Calculated properties

DFT-r2SCAN run on Zr5Mn4Ir (P4/mmm) finished: 400–700 nm absorption cross section per volume of a sphere in water in the small-particle limit = 14 μm²/μm³, 700–1350 nm absorption cross section per volume of a sphere in water in the small-particle limit = 3.7 μm²/μm³
DFT-r2SCAN run on SmZn3 (Pnma) finished: 400–700 nm absorption cross section per volume of a sphere in water in the small-particle limit = 14 μm²/μm³, 700–1350 nm absorption cross section per volume of a sphere in water in the small-particle limit = 4.9 μm²/μm³